C4N4Te [P2_12_12_1, No. 19] was studied in r2SCAN+rVV10, where its total magnetic moment per atom equals 0.0 Bohr magnetons per atom.